| Compound | Case | Method | Remark | Binding energy to a neighbouring Zr vacancy (positive if they attract) [eV] |
|---|---|---|---|---|
| B substituting for Zr in amorphous Ru50Zr50 | arithmetic mean over sites | RPBE on r2SCAN geometries | not checked against measurements; a learned potential made the glass; some hops differ from the host atom's; only 1 site gave a value; sites were chosen for an easy hop of the host's atom | -0.36 |
| Pt substituting for Zr in amorphous ZrB2 | arithmetic mean over sites | RPBE on r2SCAN geometries | not checked against measurements; a learned potential made the glass; some hops differ from the host atom's; sites were chosen for an easy hop of the host's atom | 0.39 |